Computed values

| Formula | Space group | System | Theory | ΔE vs. the undeformed cell [meV per atom] | Average in-plane stress (σ_xx + σ_yy)/2 (tensile > 0) [GPa] |
|---|---|---|---|---|---|
| In4GaAsSb4 | Imm2 | +2.4% biaxial strain in the (001) plane | r2SCAN meta-GGA | 7.475 | 1.503 |
| MgAl2SnO6 | R3 | +1.5% biaxial strain in the (0001) plane | MACE-MPA-0 (machine-learned potential) | 5.853 | 6.101 |